When the reaction H(g) → H(surface) on initially clean RuAl(110) after adsorption of 16.0 H atoms per nm² (1.00 nm² cell) is calculated with RPBE//r2SCAN+rVV10 (remark: r2SCAN+rVV10 missed its lab check; r2SCAN+rVV10's magnetism here may be an artefact), the average reaction energy from zero to this coverage is -2.68 eV.

We ran GGA-PBEsol on an O vacancy in a TiN(111)/orthorhombic Hf0.5Zr0.5O2/TiN(111) stack with 5.6 extra O atoms per nm² (1.5 Å from the electrode's outer plane at interface 1, at a site bonded to 2 Hf + 3 Ti, 6.3×10¹³ per cm²) (remark: one site in one model; the defect moves or rebonds away from this site; not checked against measurements) and found that its defect formation energy at the electrode Fermi level, referenced to O2 molecules is 5.19 eV, its energy change on transferring O from this site to an interstitial site within the gate metal (negative if favorable) is 6.28 eV, its energy change on transferring O from this site to a pre-existing N vacancy in the gate metal (negative if favorable) is 0.61 eV and its ΔE for O transfer from this site to the nearest interface (negative = exothermic) is 0.86 eV.

When polar orthorhombic (Pca21) HfO2 with La on 6.25% of the cation sites, Gd on 6.25% of the cation sites and compensating vacancies on 3.12% of the O sites (stress-free, one quasi-random Hf28La2Gd2O62 cell) is calculated with HSE (remark: not checked against measurements; the polar phase is strongly distorted), the isotropic aggregate bulk modulus, (K_V + K_R)/2 is 206 GPa and the polycrystalline shear modulus in the Hill approximation is 89 GPa.

We ran r2SCAN+rVV10 on perovskite-phase CaZrO3 ((110) film at -2% biaxial strain, space group Pnma, pseudocubic axes a ≤ b) (remark: not checked against measurements) and found that its a-axis lattice constant is 4.011 Å, its b-axis length is 4.011 Å, its unit-cell edge length c is 3.919 Å, its V per formula unit is 62.98 Å^3, its ⟨B–X–B⟩ angle (B = octahedral cation, X = bridging anion) is 144.3 degrees and its maximum deviation of the cell angles from 90° is 2.6 degrees.